Calculated properties

Within DFT (LDA), a sheet of TiSe2 is found to have a density of electronic states g(E) within roughly 0.2 eV on either side of the Fermi level of 0.340 states/eV per atom.

Within EAM (force field), the Zr-Au compound ZrAu₄ in I4/m (+2% biaxial strain in the (001) plane) is found to have a strain energy Es of 0.498 meV per atom and an average in-plane normal stress (+ tensile, − compressive) of 0.126 GPa.

downeyite (SeO₂) (at 4.5 GPa) was studied in HSE06+D3(BJ), where its calculated smallest direct gap equals 5.157 eV and its median photon energy of the optical transitions equals 8.599 eV.

Within DFT (PBEsol), the indium gallium aluminum nitride In₂GaAl₂N₅ in I-4m2 (remark: without LO-TO splitting) is found to have a highest optical phonon frequency at Γ of 731 cm^-1.

In₂Ga₂AsSb₃ in R-3m was studied in r²SCAN+D3(BJ)-ATM, where its cell volume per atom equals 24.3 Å^3/atom.

Zr4C3O in R-3m was studied in BEEF-vdW, where its density of electronic states g(E) within roughly 0.2 eV on either side of the Fermi level equals 0.345 states/eV per atom.

A sheet of B2NSb was studied in DFT (r2SCAN), where its valence band maximum below the vacuum level equals 4.70 eV.

Within DFT (PBEsol), the lutetium manganese ruthenium germanide LuMnRuGe₂ in I-4m2 is found to have a calculated bandgap of 0.00 eV.

Within DFT (r2SCAN), Sc2MnNi3 in Cmmm is found to have a net magnetization of 0.74 Bohr magnetons per atom.

Within MS-PBEl, the Pd-Au-Bi compound Pd₅AuBi in P4/mmm is found to have a formation enthalpy of -0.13 eV/atom.

C₄I₄S₃ in P-1 was studied in rVV10, where its cell volume per atom equals 26.3 Å^3/atom.

the Ag-Pd compound Ag₆Pd in R-3 was studied in DFT (r2SCAN), where its bulk modulus B0 equals 113 GPa.

the iron iridium cobalt silicide Fe₄IrCoSi₂ in P-4m2 was studied in DFT (PBEsol) (remark: doubtful), where its MAE (positive for easy axis) equals -0.035 meV per atom and its magnetocrystalline anisotropy constant K (K > 0 for an easy axis) equals -0.499 MJ/m³.

Within PBEsol+D3(BJ), Pb₃Be₃S₂Se₄ in Cm (-1.5% uniaxial strain along [010]) (remark: doubtful) is found to have an electron effective mass of 0.59 m_0.

Within SevenNet-0 (machine-learned potential), Li₂ZnSiTe₄ in P1 is found to have a formation enthalpy of -0.48 eV/atom.

Within DFT (PBEsol), Ba2SrNb3O9 in Cmmm is found to have a density ρ of 6.526 g/cm^3, a ⟨dNN⟩ of 2.191 angstrom, a lattice parameter a of 5.742 angstrom, a unit cell dimension b of 17.21 angstrom, a unit-cell edge length c of 4.043 angstrom and an average distance from the Nb site to its 6 nearest neighbors of 2.027 angstrom.